DFT results

rhombohedral ordered Ge$_{0.25}$Si$_{0.75}$ [R3m, rhombohedral], biaxial ε$_{∥}$ = +1.5%, (0001) plane by GGA-PBEsol → lowest ω$_{opt}$(Γ) (< 0 if imaginary) 89.94 1/cm
cubic ordered Zn$_{0.25}$Cd$_{0.75}$S [P-43m, cubic] by GGA-PBEsol → Hill-averaged shear modulus G$_{H}$ 20.84 GPa, VRH Young's modulus 56.56 GPa, elastic constant C$_{11}$ 81.84 GPa, elastic constant C$_{12}$ 57.76 GPa, elastic constant C$_{44}$ 30.10 GPa
hexagonal Mg$_{4}$AsCl$_{5}$ [P-62m, hexagonal] by vdW-DF-cx → electron effective mass m* 0.31 m_0
Ti₃MoCN [Imm2, orthorhombic], -3% uniaxial strain along [010] by r²SCAN → N(E) within ~0.2 eV of E$_{F}$ 0.545 states/eV per atom, total energy per atom referenced to zero strain 12.78 meV atom⁻¹, tension-positive uniaxial stress -9.866 GPa
monoclinic Mo$_{2}$Ti$_{2}$CN [Pm, monoclinic] by GGA-PBE → ⟨d$_{NN}$⟩ (Mo site, 3-fold coordination) 2.120 Å
half-Heusler LuNiSb [F-43m] by GGA-PBEsol (remark: doubtful: the gap is so narrow that the bands may be inverted) → electron effective mass m* 0.70 m_0
rhombohedral Mn$_{3}$SeO$_{6}$ [R-3, rhombohedral] by PBE+U → total magnetic moment per atom 1.3 μB per atom
hexagonal NbSnS$_{2}$ [P6$_{3}$/mmc, hexagonal], P = 6 GPa by LDA → N(E) within ~0.2 eV of E$_{F}$ 0.305 states/eV per atom
tetragonal ScZnAlC$_{2}$ [P-4m2, tetragonal], P = 12 GPa by HSE06 → calculated energy gap 1.3 eV
monoclinic CuCrHfSe$_{4}$ [P2/m, monoclinic] by PET-OMat-S (machine-learned potential) → volume per atom 21 Å3/atom
monoclinic ordered Ta$_{0.25}$Nb$_{0.75}$Te$_{2}$ [P2/m, monoclinic] by LDA → N(E) within ~0.4 eV of E$_{F}$ 0.653 states/eV per atom
monoclinic Ca$_{5}$Zn$_{2}$O$_{7}$ [C2/m, monoclinic] by GGA-PBEsol → electron effective mass m* 0.40 m_0
YAl3Sb4 [Pmm2] by PET-MAD-S 1.6 (machine-learned potential) → volume per atom 30 Å3/atom
beta-silicon tetrabromide, P = 1 GPa by r²SCAN (remark: doubtful) → harmonic average of the effective mass of holes over crystal directions 2.969 m_0
tantalum disulfide, ultrathin sheet, in the TaSe$_{2}$ lattice by MACE-MPA-0 (machine-learned potential) → lowest ω$_{opt}$(Γ) (< 0 if imaginary) 144.6 1/cm
tetragonal MnCoNi$_{6}$ [P4/mmm, tetragonal] by SCAN → calculated energy gap 0.0 eV